Relaxed structures from a DFT study of one Ne atom in amorphous MgAl2O4

They can include metastable forms, forms that only their symmetry keeps from distorting, and reference structures, such as a clean host or a free molecule. Many lattices were held, and may come from another functional. Learned potentials proposed many of the starting structures, and made any amorphous part.

A cell of the film with one added Ne (30 Al, 15 Mg, 1 Ne and 60 O atoms), relaxed in r2SCAN+rVV10:
106
Lattice="10.2582 -0.2571 -0.1185 -0.2601 10.8753 0.1505 -0.1192 0.1544 10.2753" pbc="T T T"
O 8.127 1.354 0.18
O 5.24 2.879 0.169
O 7.559 4.23 0.182
Al 5.788 4.525 0.412
Al 7.137 -0.048 0.461
Mg 0.475 7.141 0.461
O 0.926 1.272 0.608
O 2.528 6.915 0.637
Mg 0.857 3.257 1.132
Al 7.971 2.766 1.174
O 2.578 4.318 1.246
O 5.492 8.189 1.169
Mg 9.614 10.091 1.163
Al 3.762 10.602 1.152
O 5.634 0.307 1.328
O 3.25 1.275 1.293
Al 5.127 2.023 1.676
O 0.136 8.637 1.7
O 7.744 9.815 1.738
O 2.985 9.236 1.8
O 5.416 5.255 1.922
O 9.454 3.128 1.997
O 9.979 5.85 1.958
Mg 3.693 7.418 2.159
Al 1.769 1.101 2.435
O 6.717 2.58 2.363
Al 6.694 8.625 2.417
Al 9.432 7.38 2.647
O 7.662 7.157 2.653
O 0.286 0.179 2.852
Al 3.063 3.832 2.871
Al 9.551 4.544 3.007
O 4.259 2.543 3.136
O 1.62 2.781 3.052
Al 6.617 5.717 3.088
Mg 1.583 9.082 3.24
O 7.869 4.59 3.599
O 2.665 0.199 3.742
O 2.55 7.31 3.778
Al 9.576 0.294 4.116
O 7.971 1.112 4.103
Al 7.27 2.834 4.119
O 6.276 9.076 4.089
O 5.563 6.481 4.226
Al 3.933 1.238 4.321
O -0.158 8.077 4.328
O 3.174 4.608 4.512
Ne 3.897 9.251 4.535
O 0.246 4.929 4.588
O 5.439 0.601 4.913
Mg 1.369 3.262 5.024
O 5.872 3.388 5.027
Mg 1.096 6.721 4.976
Al 6.818 10.57 4.99
Mg 3.779 6.501 5.071
O 8.528 9.829 5.068
Al 6.299 7.7 5.255
O 0.311 1.501 5.363
O 3.171 2.194 5.648
Al 4.267 3.649 5.586
O 8.302 3.092 5.685
Al 9.376 8.423 5.813
Mg 9.181 4.862 6.009
O 7.799 7.199 5.975
Mg 1.937 0.378 6.345
Al 9.48 2.019 6.4
O 4.956 7.653 6.382
O 0.573 9.607 6.581
Al 5.282 0.445 6.737
O -0.151 6.81 6.746
O 2.476 7.311 6.683
Mg 6.68 3.44 6.847
O 6.497 10.291 6.786
O 0.434 3.58 6.928
O 3.531 10.327 6.919
O 4.627 4.551 7.051
Al 3.668 8.597 7.161
O 8.686 1.038 7.573
O 5.493 1.963 7.558
O 8.723 8.751 7.624
O 7.905 4.922 7.666
Al 8.184 6.971 7.846
Mg 5.055 6.29 7.927
Al 1.165 7.054 7.872
Al 7.745 10.246 8.132
O 1.179 0.639 8.261
Al 0.092 9.848 8.338
Al 1.161 3.9 8.459
Mg 4.368 3.185 8.613
O 1.739 5.554 8.763
O 6.641 7.191 8.775
O 4.143 8.198 8.836
O 2.463 2.873 9.02
O 1.044 8.437 9.002
O 9.32 6.386 9.237
Mg 9.63 1.302 9.289
Al 8.688 4.762 9.26
O 6.443 10.017 9.427
O 10 3.5 9.453
O 9.141 10.199 9.498
O 4.488 5.372 9.573
Al 2.188 1.199 9.659
Al 5.718 8.393 9.672
O 3.085 10.717 9.774
Mg 2.66 8.807 10.041
Al 2.863 5.573 10.212

A cell of the film with one added Ne (30 Al, 15 Mg, 1 Ne and 60 O atoms), relaxed in r2SCAN+rVV10:
106
Lattice="10.2582 -0.2571 -0.1185 -0.2601 10.8753 0.1505 -0.1192 0.1544 10.2753" pbc="T T T"
O 5.282 2.866 0.129
O 7.595 4.248 0.205
O 8.208 1.318 0.27
Al 5.817 4.52 0.412
Al 7.18 -0.067 0.496
Mg 0.502 7.173 0.502
O 0.942 1.265 0.605
O 2.555 6.902 0.668
Mg 0.888 3.252 1.144
Al 3.795 10.587 1.131
O 3.254 1.256 1.232
Al 8.03 2.777 1.198
O 5.529 8.167 1.155
Mg 9.612 10.09 1.184
O 5.662 0.306 1.324
O 2.616 4.301 1.29
Al 5.164 2.016 1.648
O 0.191 8.67 1.748
O 3.057 9.194 1.761
O 7.755 9.782 1.773
O 5.449 5.273 1.906
O 9.501 3.165 2.017
O 10.004 5.891 1.984
Mg 3.77 7.393 2.195
O 6.735 2.609 2.342
Al 1.736 1.065 2.383
Al 6.687 8.607 2.435
O 7.689 7.168 2.698
Al 9.462 7.419 2.687
O 0.212 0.257 2.841
Al 3.087 3.77 2.914
O 1.639 2.728 3.047
Al 9.588 4.581 3.028
O 4.267 2.461 3.102
Al 6.648 5.709 3.09
Mg 1.71 9.05 3.25
O 2.656 0.067 3.614
O 7.902 4.59 3.606
O 2.67 7.347 3.872
Al 9.526 0.313 4.117
O 7.922 1.133 4.128
Al 7.258 2.854 4.112
O 6.174 9.082 4.08
Al 3.866 1.133 4.231
O 5.577 6.456 4.213
O -0.123 8.091 4.366
O 3.181 4.479 4.577
O 0.288 4.958 4.607
O 5.374 0.55 4.843
Mg 1.371 3.243 5.008
O 5.843 3.434 4.956
Mg 1.154 6.775 5.045
O 8.47 9.829 5.041
Al 6.76 10.573 4.976
Mg 3.839 6.338 5.119
Al 6.256 7.704 5.233
O 0.264 1.514 5.363
O 3.067 2.057 5.56
O 8.266 3.126 5.721
Al 4.273 3.438 5.705
Al 9.347 8.449 5.811
Mg 9.244 4.856 6.03
O 7.769 7.243 5.956
Mg 1.898 0.392 6.367
Al 9.447 2.03 6.403
O 4.917 7.65 6.356
Al 5.173 0.461 6.649
O 0.533 9.633 6.597
Mg 6.631 3.694 6.739
O 2.423 7.271 6.738
O -0.196 6.834 6.788
O 3.471 10.289 6.848
O 6.449 10.389 6.8
O 0.414 3.587 6.94
O 4.641 4.64 6.995
Al 3.616 8.572 7.122
O 5.153 2.119 7.242
O 8.734 0.996 7.576
O 8.695 8.769 7.624
O 7.931 5.005 7.67
Al 8.194 6.975 7.818
Al 1.111 7.041 7.939
Mg 5.019 6.351 7.95
Al 7.73 10.251 8.125
O 1.19 0.638 8.294
Al 0.082 9.853 8.36
Al 1.14 3.898 8.476
Ne 7.137 2.639 8.601
Mg 4.323 3.299 8.618
O 1.727 5.541 8.808
O 6.651 7.199 8.772
O 4.158 8.191 8.808
O 2.452 2.886 9.03
O 1.052 8.456 9.032
O 9.367 6.416 9.249
Mg 9.674 1.267 9.298
Al 8.71 4.806 9.278
O 6.45 10.043 9.438
O 9.985 3.501 9.467
O 9.138 10.178 9.524
O 4.482 5.331 9.565
Al 2.233 1.194 9.674
Al 5.733 8.408 9.662
O 3.134 10.704 9.743
Mg 2.696 8.788 10.041
Al 2.867 5.556 10.248

A cell of the film with one added Ne (30 Al, 15 Mg, 1 Ne and 60 O atoms), relaxed in r2SCAN+rVV10:
106
Lattice="10.2582 -0.2571 -0.1185 -0.2601 10.8753 0.1505 -0.1192 0.1544 10.2753" pbc="T T T"
O 8.152 1.336 0.212
O 5.228 2.881 0.175
O 7.536 4.21 0.184
Al 5.773 4.529 0.412
Mg 0.411 7.341 0.394
Al 7.145 -0.054 0.471
O 0.926 1.23 0.615
O 2.515 6.921 0.624
Ne 0.539 5.237 0.676
Mg 0.893 3.166 1.137
Al 3.767 10.6 1.116
Al 7.967 2.763 1.177
O 2.656 4.276 1.23
O 5.478 8.208 1.156
Mg 9.604 10.155 1.177
O 5.634 0.298 1.319
O 3.253 1.265 1.289
Al 5.127 2.009 1.672
O 0.064 8.684 1.726
O 2.941 9.259 1.75
O 7.734 9.818 1.776
O 9.465 3.202 1.946
O 5.416 5.288 1.911
Mg 3.724 7.462 2.114
Al 1.802 1.059 2.448
O 6.719 2.547 2.368
Al 6.639 8.654 2.432
O -0.175 6.238 2.548
O 7.616 7.192 2.71
Al 9.363 7.53 2.754
O 0.305 0.178 2.884
Al 3.081 3.8 2.858
O 1.633 2.744 3.04
O 4.264 2.514 3.141
Al 9.472 4.508 3.088
Al 6.577 5.724 3.12
Mg 1.657 9.151 3.325
O 7.8 4.56 3.6
O 2.715 0.143 3.751
O 2.658 7.425 3.759
Al 9.561 0.253 4.135
O 7.968 1.093 4.121
Al 7.225 2.804 4.139
O 6.15 9.094 4.087
Al 3.944 1.22 4.341
O 5.526 6.449 4.274
Mg 1.05 6.512 4.273
O -0.08 8.136 4.39
O 3.127 4.64 4.466
O 0.206 4.782 4.644
O 5.453 0.62 4.926
Mg 1.361 3.192 5.029
O 5.83 3.386 5.027
O 8.49 9.772 5.036
Al 6.791 10.551 4.997
Mg 3.729 6.572 5.135
Al 6.274 7.707 5.245
O 0.294 1.465 5.376
O 3.151 2.211 5.628
Al 4.226 3.691 5.562
O 8.269 3.083 5.693
Al 9.39 8.395 5.844
O 7.78 7.221 5.95
Mg 9.23 4.831 6.084
Mg 1.921 0.372 6.367
Al 9.45 2.002 6.393
O 4.953 7.711 6.378
O 0.555 9.625 6.609
Al 5.284 0.469 6.747
O 2.517 7.344 6.727
Mg 6.647 3.467 6.836
O 9.973 6.582 6.786
O 6.479 10.295 6.796
O 0.421 3.543 6.92
O 3.522 10.364 6.882
O 4.577 4.583 7.029
Al 3.674 8.643 7.154
O 8.671 1.014 7.566
O 5.478 1.988 7.57
O 8.701 8.769 7.634
O 7.875 4.908 7.658
Al 8.211 6.965 7.833
Al 1.183 7.066 7.819
Mg 5.033 6.323 7.908
Al 7.726 10.24 8.134
O 1.16 0.649 8.27
Al 0.063 9.861 8.344
Al 1.139 3.885 8.444
Mg 4.348 3.214 8.615
O 1.726 5.542 8.736
O 6.632 7.201 8.743
O 4.151 8.237 8.833
O 2.444 2.874 9.033
O 1.02 8.44 9.001
Al 8.64 4.737 9.241
Mg 9.621 1.303 9.266
O 9.206 6.386 9.346
O 9.939 3.422 9.378
O 6.444 10.024 9.438
O 9.13 10.199 9.517
O 4.488 5.374 9.553
Al 2.183 1.194 9.651
Al 5.727 8.396 9.657
O 3.097 10.733 9.737
Mg 2.664 8.813 10.009
Al 2.865 5.578 10.195

A cell of the film with one added Ne (30 Al, 15 Mg, 1 Ne and 60 O atoms), relaxed in r2SCAN+rVV10:
106
Lattice="10.2582 -0.2571 -0.1185 -0.2601 10.8753 0.1505 -0.1192 0.1544 10.2753" pbc="T T T"
O 7.62 4.225 0.144
O 8.154 1.343 0.186
O 5.293 2.869 0.17
Ne 8.266 7.7 0.28
Al 5.846 4.521 0.391
Al 7.171 -0.068 0.462
Mg 0.526 7.139 0.523
O 0.942 1.228 0.619
O 2.566 6.884 0.68
Mg 0.893 3.212 1.131
O 5.544 8.158 1.15
Al 3.8 10.586 1.138
Al 8.017 2.769 1.163
Mg 9.64 10.094 1.186
O 5.667 0.301 1.322
O 3.264 1.248 1.278
O 2.611 4.279 1.264
Al 5.183 2.012 1.676
O 0.203 8.659 1.756
O 3.045 9.211 1.786
O 7.759 9.83 1.783
O 5.524 5.261 1.9
O 9.495 3.157 1.989
O 9.969 5.891 1.973
Mg 3.758 7.42 2.202
Al 1.783 1.052 2.428
O 6.764 2.597 2.358
Al 6.692 8.637 2.44
Al 9.472 7.422 2.707
O 7.695 7.203 2.761
O 0.277 0.2 2.87
Al 3.087 3.762 2.877
Al 9.593 4.566 3.013
O 4.29 2.478 3.137
O 1.645 2.725 3.061
Al 6.671 5.729 3.11
Mg 1.684 9.085 3.279
O 7.918 4.596 3.641
O 2.697 0.103 3.71
O 2.631 7.386 3.866
Al 9.554 0.277 4.123
O 7.951 1.094 4.112
Al 7.298 2.826 4.12
O 6.152 9.088 4.082
O 5.555 6.456 4.209
Al 3.931 1.161 4.311
O -0.111 8.095 4.375
O 3.202 4.552 4.5
O 0.302 4.947 4.589
O 5.425 0.559 4.93
Mg 1.38 3.238 5.022
O 5.896 3.357 5.033
O 8.488 9.798 5.041
Al 6.785 10.55 4.988
Mg 3.797 6.419 5.069
Mg 1.136 6.774 5.071
Al 6.222 7.712 5.243
O 0.311 1.47 5.369
O 3.167 2.135 5.628
Al 4.282 3.581 5.587
O 8.33 3.062 5.686
Al 9.354 8.423 5.822
O 7.735 7.225 5.945
Mg 9.184 4.835 5.958
O 4.858 7.613 6.347
Mg 1.925 0.356 6.364
Al 9.501 1.994 6.414
O 10.008 6.561 6.63
O 0.539 9.613 6.605
Al 5.253 0.383 6.743
Mg 6.7 3.382 6.847
O 2.351 7.245 6.765
O 6.485 10.25 6.792
O 0.466 3.555 6.925
O 3.494 10.268 6.881
O 4.611 4.51 7.043
Al 3.563 8.534 7.147
O 5.476 1.917 7.546
O 8.685 1.014 7.574
O 7.928 4.892 7.64
O 8.711 8.721 7.643
Al 8.184 6.915 7.753
Mg 5.014 6.263 7.909
Al 1.008 6.976 7.99
Al 7.739 10.22 8.13
O 1.181 0.624 8.282
Al 0.087 9.83 8.363
Al 1.202 3.849 8.461
Mg 4.389 3.157 8.623
O 6.634 7.14 8.703
O 1.758 5.496 8.806
O 4.138 8.161 8.816
O 2.497 2.828 9.03
O 9.5 6.294 9.133
O 1.038 8.434 9.052
Al 8.752 4.711 9.211
Mg 9.649 1.275 9.287
O 10.028 3.426 9.438
O 6.457 9.984 9.435
O 9.137 10.185 9.515
O 4.509 5.345 9.576
Al 5.721 8.353 9.635
Al 2.213 1.163 9.673
O 3.118 10.689 9.76
Mg 2.687 8.774 10.053
Al 2.891 5.545 10.235

A cell of the film with one added Ne (30 Al, 15 Mg, 1 Ne and 60 O atoms), relaxed in r2SCAN+rVV10:
106
Lattice="10.4466 0.2226 -0.0944 0.2246 10.2154 -0.1457 -0.094 -0.1439 10.696" pbc="T T T"
O 3.328 5.023 -0.089
O 10.442 0.9 0.134
O 5.884 5.42 0.068
O 1.761 8.66 0.076
Mg 2.964 7.002 0.168
Mg 2.503 0.182 0.503
O 10.017 6.095 0.46
O 4.824 7.944 0.667
Al 5.783 3.839 0.809
Al 3.16 3.461 0.869
Mg 0.457 4.245 1.032
O 7.569 7.575 1.008
Al 6.038 6.802 1.114
O 5.628 1.174 1.434
Mg 7.056 9.461 1.39
O 3.055 1.78 1.572
O 9.695 3.22 1.649
Al 9.792 1.452 1.695
Al 9.03 6.919 1.67
O 7.097 3.37 1.895
O 8.218 0.723 2.109
O 4.571 3.971 2.074
O 2.684 6.904 2.142
Mg 1.36 8.399 2.079
O 1.96 4.109 2.242
O 9.912 8.229 2.338
O 3.024 9.64 2.254
Al 4.203 0.624 2.569
Al 6.865 1.742 2.608
Mg 4.237 8.09 2.736
Al 8.553 3.918 2.787
O 8.583 5.676 2.918
O 5.753 6.488 2.865
O 5.636 9.508 2.897
Al 2.467 5.516 3.125
O 0.452 1.105 3.248
Mg 2.077 2.469 3.337
Al 5.148 4.892 3.428
O 7.824 8.025 4.028
O 8.698 2.778 4.123
Al 9.536 8.6 4.076
Mg 2.31 10.049 4.109
O 3.494 1.262 4.173
O 6.23 1.548 4.236
O 1.169 5.955 4.212
Al 7.305 6.342 4.166
O 0.895 8.789 4.212
O 3.705 5.131 4.347
O 6.587 4.662 4.364
Mg 6.907 9.747 4.454
Al 9.755 1.415 4.568
O 3.251 8.262 4.726
O 9.009 10.193 4.82
Al 1.611 7.462 5.124
O 1.872 3.294 5.252
Mg 7.073 3.054 5.371
Al 4.672 1.383 5.528
Al 1.301 4.896 5.623
O 10.085 7.752 5.739
O 5.429 9.905 5.8
O 0.502 0.962 6
O 7.721 6.28 6.01
Al 4.44 8.447 6.013
O 10.126 4.841 6.091
O 5.23 2.931 6.186
O 5.165 6.871 6.197
Mg 4.363 4.93 6.281
O 2.077 6.327 6.518
Al 9.36 6.357 6.531
Al 1.671 2.158 6.576
Mg 10.184 9.697 6.582
O 8.281 2.855 6.905
O 3.186 1.316 6.967
Al 6.503 6.508 7.284
O 3.395 8.763 7.411
Al 9.605 3.866 7.609
O 0.905 3.043 7.917
O 3.614 4.284 8.039
O 0.907 8.52 8.008
O 8.832 10.256 8.006
Mg 5.231 3.08 8.123
O 5.929 5.079 8.11
Al 2.277 7.309 8.067
O 9.284 5.685 8.234
Al 2.991 0.137 8.264
Al 8.081 1.738 8.271
O 6.824 7.879 8.328
O 6.46 1.74 8.867
O 3.83 6.938 9.033
Al 7.962 9.033 9.02
O 1.491 0.508 9.133
O 9.344 2.681 9.105
Mg 2.014 4.324 9.069
O 1.316 6.185 9.197
Al 4.521 5.298 9.311
Al 10.076 6.627 9.537
Mg 5.159 8.424 9.505
Al 0.506 9.215 9.63
O 4.043 0.079 9.707
Al 0.479 1.864 9.667
O 9.463 8.306 9.675
O 6.805 9.738 10.147
Al 5.509 1.034 10.245
Ne 7.999 4.371 10.243
O 4.748 2.757 10.341
O 1.459 3.046 10.506

A cell of the film with one added Ne (30 Al, 15 Mg, 1 Ne and 60 O atoms), relaxed in r2SCAN+rVV10:
106
Lattice="10.4466 0.2226 -0.0944 0.2246 10.2154 -0.1457 -0.094 -0.1439 10.696" pbc="T T T"
O 6.086 5.091 0.037
Mg 2.751 6.894 0.107
O 1.491 8.658 0.132
O 0.056 0.821 0.311
Mg 2.369 0.101 0.441
O 10.014 6.103 0.538
Al 6.023 3.42 0.643
Al 3.242 3.408 0.712
O 4.736 7.57 0.741
Mg 0.396 4.144 0.859
Mg 8.192 9.165 0.914
Al 6.06 6.505 1.089
O 7.544 7.338 1.053
O 2.831 1.755 1.476
O 5.546 0.884 1.652
Al 9.843 1.541 1.754
Al 8.945 6.675 1.8
O 9.692 3.284 1.854
O 4.649 3.699 1.894
Mg 1.094 8.243 2.028
O 8.356 0.648 2.14
O 1.936 4.061 2.12
O 2.433 6.817 2.076
O 3.212 9.556 2.202
O 9.6 8.221 2.311
Al 3.965 0.824 2.392
O 6.992 3.234 2.357
Mg 4.031 7.789 2.614
Al 6.877 1.46 2.678
O 5.774 6.278 2.861
Al 8.531 3.812 3.04
Ne 5.807 8.967 3.021
Al 2.392 5.41 3.073
O 8.504 5.582 3.148
O 0.49 1.091 3.316
Mg 1.998 2.534 3.345
Al 5.228 4.594 3.278
O 0.829 8.689 4.018
Mg 2.287 9.959 3.99
O 3.504 1.26 4.093
O 3.727 4.969 4.149
Al 9.439 8.573 4.117
O 1.118 5.826 4.207
Al 7.164 6.281 4.314
O 7.718 8.005 4.256
O 6.392 1.173 4.359
O 8.795 2.759 4.442
O 6.375 4.623 4.639
O 3.159 8.097 4.589
Al 9.841 1.356 4.667
O 9.095 10.153 5.011
Al 1.486 7.382 5.061
Al 4.837 1.27 5.305
O 1.816 3.254 5.303
Mg 7.175 9.579 5.408
Mg 7.138 3.035 5.643
Al 1.209 4.848 5.677
O 10.114 7.729 5.684
O 5.204 9.794 5.718
O 0.631 0.83 6.037
Mg 4.628 4.833 6.01
Al 4.214 8.363 5.963
O 5.188 2.782 6.105
O 7.678 6.176 6.11
O 5.2 6.935 6.15
O 10.073 4.884 6.254
O 1.975 6.297 6.526
Al 1.67 2.118 6.643
Al 9.316 6.435 6.612
Mg 10.194 9.756 6.728
Al 6.605 7.04 7.227
O 3.033 8.79 7.219
O 3.17 1.461 7.309
O 7.515 8.594 7.285
O 8.079 3.094 7.374
Al 9.534 4.039 7.843
O 0.871 3.033 7.932
Mg 4.786 2.569 8.046
O 4.144 4.484 7.99
Al 2.076 7.296 8.081
O 0.606 8.367 8.161
Al 2.931 0.048 8.329
O 9.188 5.884 8.329
O 6.271 1.219 8.422
O 8.955 0.419 8.582
O 6.036 6.711 8.818
Al 7.953 9.368 8.794
Al 7.889 2.059 8.888
Mg 2.227 4.37 8.977
O 1.382 0.433 9.121
O 3.558 7.077 9.056
O 1.226 6.089 9.264
O 9.421 3.072 9.431
Al 4.691 5.553 9.359
Al 0.506 1.946 9.601
Al 10.012 6.767 9.633
O 4.201 10.085 9.613
Mg 5.093 8.283 9.734
Al 0.275 9.376 9.653
O 9.228 8.455 9.882
O 6.779 9.511 10.104
Al 5.616 0.909 10.158
O 4.583 2.488 10.249
O 1.589 3.079 10.379
O 3.376 4.894 10.521
O 7.078 2.121 10.553

A cell of the film with one added Ne (30 Al, 15 Mg, 1 Ne and 60 O atoms), relaxed in r2SCAN+rVV10:
106
Lattice="10.4466 0.2226 -0.0944 0.2246 10.2154 -0.1457 -0.094 -0.1439 10.696" pbc="T T T"
O 6.091 5.156 -0.121
Mg 2.817 7.002 0.141
O 1.623 8.681 0.094
O 0.113 0.816 0.357
Al 6.02 3.487 0.43
O 10.059 6.05 0.519
Mg 2.262 0.233 0.579
O 4.835 7.64 0.612
Al 3.283 3.442 0.775
Mg 0.469 4.17 1.034
Al 6.118 6.53 1.004
O 7.581 7.435 0.981
O 5.618 1.071 1.343
Mg 7.107 9.315 1.284
O 3.058 1.749 1.562
Al 9.034 6.83 1.707
Al 9.812 1.486 1.794
O 7.208 3.243 1.816
O 4.772 3.793 1.819
O 9.773 3.238 1.899
O 8.251 0.639 2.072
O 2.615 6.884 2.103
Mg 1.272 8.346 2.072
O 2.068 4.093 2.188
O 3.025 9.582 2.194
O 9.828 8.197 2.363
Al 4.176 0.565 2.487
Al 6.873 1.654 2.482
Mg 4.255 7.981 2.594
O 5.825 6.321 2.785
O 5.634 9.427 2.777
Al 8.47 3.866 2.951
O 8.628 5.632 2.974
Al 2.494 5.494 3.096
Al 5.252 4.675 3.237
O 0.487 1.062 3.331
Mg 2.067 2.487 3.318
Mg 2.294 10.019 4.007
O 3.491 1.254 4.139
O 6.253 1.485 4.103
Al 7.301 6.231 4.128
O 7.79 7.942 4.097
Al 9.499 8.563 4.098
O 0.855 8.798 4.149
O 6.713 4.442 4.184
O 3.827 5.04 4.2
O 1.18 5.911 4.18
O 8.761 2.748 4.327
Mg 6.877 9.649 4.357
Al 9.781 1.352 4.641
O 3.19 8.161 4.588
O 8.972 10.155 4.872
Al 1.524 7.458 5.069
Al 4.868 1.388 5.271
O 1.757 3.33 5.29
Mg 7.204 3.12 5.595
Al 1.087 4.912 5.619
O 5.333 9.908 5.636
O 10.119 7.72 5.686
Al 4.272 8.554 5.891
O 7.588 6.067 5.978
O 0.461 0.931 6.114
Mg 4.021 5.469 6.149
O 5.173 7.089 6.138
O 5.406 2.668 6.315
O 10.004 5.018 6.269
O 2.094 6.308 6.471
Al 1.563 2.197 6.63
Al 9.143 6.589 6.688
Mg 10.017 9.711 6.668
Al 6.611 6.997 7.14
O 3.109 8.882 7.178
O 3.089 1.562 7.282
O 8.238 2.972 7.305
O 7.964 8.156 7.442
Ne 6.486 0.553 7.579
Al 9.576 4.09 7.812
Mg 4.532 2.803 8.022
O 0.884 3.144 7.969
O 3.967 4.638 7.962
Al 2.059 7.357 8.047
O 0.694 8.508 8.061
Al 2.859 0.128 8.278
O 9.107 5.8 8.368
O 8.861 0.338 8.606
O 5.969 6.742 8.712
Al 8.204 2.031 8.819
Mg 2.156 4.434 9.044
O 3.514 7.137 9.026
Al 8.124 9.079 8.953
O 1.188 6.135 9.144
O 1.389 0.505 9.159
Al 4.633 5.643 9.344
O 9.474 3.072 9.467
O 4.016 -0.041 9.609
Al 10.004 6.656 9.632
Mg 5.034 8.318 9.551
Al 0.559 1.982 9.699
Al 0.37 9.323 9.662
O 6.796 2.075 9.856
O 9.422 8.341 9.877
O 6.704 9.54 9.906
O 4.487 2.57 10.128
Al 5.425 0.906 10.247
O 1.61 3.112 10.479
O 3.359 4.967 10.537

A cell of the film with one added Ne (30 Al, 15 Mg, 1 Ne and 60 O atoms), relaxed in r2SCAN+rVV10:
106
Lattice="10.4466 0.2226 -0.0944 0.2246 10.2154 -0.1457 -0.094 -0.1439 10.696" pbc="T T T"
O 3.409 5.039 -0.097
O 6.025 5.229 0.028
O 1.636 8.648 0.103
Mg 2.797 6.964 0.184
O 0.056 0.74 0.322
Mg 2.329 0.187 0.546
O 10.018 6.019 0.486
Al 5.797 3.653 0.703
O 4.8 7.696 0.672
Al 3.187 3.411 0.841
O 7.565 7.475 1.024
Mg 0.448 4.175 1.056
Al 6.085 6.622 1.1
O 5.66 0.983 1.306
Mg 7.062 9.34 1.263
O 3.06 1.728 1.585
O 7.145 3.187 1.747
Al 9.037 6.844 1.675
Al 9.803 1.447 1.771
O 9.702 3.201 1.773
O 8.25 0.595 2.046
O 4.63 3.839 2.016
O 2.616 6.864 2.144
Mg 1.294 8.358 2.092
O 2.004 4.066 2.233
O 3.017 9.573 2.22
O 9.861 8.174 2.359
Al 4.183 0.532 2.503
Al 6.883 1.599 2.475
Mg 4.226 7.992 2.676
O 5.63 9.421 2.844
Al 8.44 3.853 2.858
O 8.622 5.616 2.913
O 5.792 6.367 2.869
Al 2.474 5.472 3.129
O 0.493 1.057 3.297
Mg 2.083 2.452 3.358
Al 5.202 4.744 3.376
O 6.282 1.462 4.11
O 6.753 4.419 4.099
Al 7.339 6.216 4.122
O 7.828 7.92 4.116
Al 9.53 8.539 4.094
Mg 2.286 10.02 4.059
O 3.513 1.22 4.162
O 8.756 2.688 4.172
O 1.172 5.904 4.206
O 0.876 8.765 4.159
O 3.775 5.088 4.296
Mg 6.917 9.632 4.404
Al 9.805 1.349 4.629
O 3.21 8.206 4.654
O 9.014 10.14 4.864
Al 1.552 7.438 5.097
Al 4.884 1.375 5.296
O 1.802 3.309 5.303
Mg 7.195 3.023 5.423
Al 1.119 4.886 5.631
O 10.133 7.695 5.699
O 5.415 9.924 5.745
Al 4.324 8.558 5.949
O 0.573 0.892 6.041
O 7.567 6 5.963
O 5.372 2.786 6.18
O 10.004 4.983 6.199
Mg 4.035 5.388 6.248
O 5.16 7.046 6.164
O 2.121 6.27 6.498
Al 1.64 2.167 6.644
Mg 10.089 9.65 6.636
Al 9.131 6.539 6.663
O 8.397 2.797 6.968
Al 6.595 6.923 7.154
O 3.168 1.549 7.326
O 3.198 8.852 7.272
O 7.963 8.034 7.429
Al 9.585 3.975 7.692
O 0.889 3.115 7.948
Mg 4.818 2.714 8.036
O 4.017 4.535 8.052
Al 2.084 7.293 8.078
O 0.747 8.451 8.054
Al 2.869 0.125 8.318
O 9.127 5.686 8.324
O 8.85 0.19 8.44
Al 8.111 1.819 8.413
Ne 6.822 4.299 8.398
O 5.95 6.706 8.739
O 6.429 1.664 8.863
Al 8.102 9.005 8.902
Mg 2.164 4.341 9.049
O 1.349 0.482 9.126
O 3.513 7.064 9.087
O 1.2 6.064 9.151
O 9.306 2.859 9.27
Al 4.615 5.604 9.4
Al 9.998 6.58 9.581
Mg 5.007 8.3 9.566
O 3.939 -0.043 9.727
Al 0.44 1.906 9.707
Al 0.383 9.251 9.651
O 9.423 8.272 9.824
O 6.703 9.47 9.894
Al 5.445 0.877 10.159
O 4.632 2.596 10.3
O 1.521 3.044 10.493
